First-principles data

V_O–S complex near the interface of Al$_2$O$_3$ with As-terminated In$_{0.5}$Ga$_{0.5}$As(001), in amorphous Al$_2$O$_3$, 1.0 Å from interface 1, where the upper (001) face of In$_{0.5}$Ga$_{0.5}$As, terminated by As, meets Al$_2$O$_3$ by r2SCAN (remark: one site in one model; shallow levels aren't counted) → lowest-energy charge state over the entire In$_{0.5}$Ga$_{0.5}$As bandgap 0.00 e